DFT results

r2SCAN+U run on manganese(II) oxide (MnO) (space group Pbca, no. 61) finished: bulk modulus = 106 GPa [measured: MnO (manganosite, Fm-3m): bulk modulus = 142 GPa (adiabatic, compression data refitted with Birch-Murnaghan equation)]
DFT (r2SCAN) run on FeCoGe2 (space group R3m, no. 160) finished: energy of formation = 0.0 eV per atom